Simulation summary

Crystal; System; Functional; Remark; Result
thermal ALD of Ni2Si on Ni-terminated δ-Ni2Si(100) (axes b < a < c) from NiCp(NO), then SiHCl3, then H2; doses: 10 Pa for 2 s then 100 Pa for 10 s then 100 Pa for 10 s, with 5 s purges; a mean-field microkinetic model on rev-vdW-DF2 (worse than guessing on published processes); "this model missed its lab check; the precursor already loosens a ligand as it lands; the model has no sink for the precursor's carbon, so any that stays limits growth; some by-products' volatility is assumed; self-limited growth; the amount may depend on the film's assumed reach"; "net Ni growth per cycle (200 °C) 2.8 atoms/nm²; net Si growth per cycle (200 °C) 1.4 atoms/nm²; net Ni growth per cycle (300 °C) 7.7 atoms/nm²; net Si growth per cycle (300 °C) 3.9 atoms/nm²; net Ni growth per cycle (400 °C) 7.6 atoms/nm²; net Si growth per cycle (400 °C) 3.8 atoms/nm²"
Ni(CO)₄/SiH₃Cl thermal ALD of NiSi (Ni(CO)₄ dosed first) on Ni/Si-terminated NiSi(111); doses: 10 Pa for 2 s then 100 Pa for 10 s, with 5 s purges; a mean-field microkinetic model on RPBE//rev-vdW-DF2 (worse than guessing on published processes); "this model missed its lab check; growth from the precursor alone may be false; the model has no sink for the precursor's carbon, so any that stays limits growth; no growth of NiSi; that may be false, as this functional puts deposition too far uphill"; "net Ni growth per cycle (100 °C) 0.00 atoms/nm²; net Si growth per cycle (100 °C) 0.00 atoms/nm²; net Ni growth per cycle (200 °C) 0.00 atoms/nm²; net Si growth per cycle (200 °C) 0.00 atoms/nm²; net Ni growth per cycle (300 °C) 0.00 atoms/nm²; net Si growth per cycle (300 °C) 0.00 atoms/nm²"
thermal ALD of NiSi2 on Si-terminated NiSi2(111) from Ni(CH2CHCH2)2, then SiH4, then H2; doses: 10 Pa for 2 s then 100 Pa for 10 s then 100 Pa for 10 s, with 5 s purges; a mean-field microkinetic model on rev-vdW-DF2 (worse than guessing on published processes); "this model missed its lab check; growth from the precursor alone may be false; the model has no sink for the precursor's carbon, so any that stays limits growth; saturation is unsure, as dense layers rebuild the surface; no growth of NiSi2, with solid C favoured; that may be false, as this functional puts deposition too far uphill; not yet steady"; "net Ni growth per cycle (100 °C) 0.028 atoms/nm²; net Si growth per cycle (100 °C) 0.014 atoms/nm²"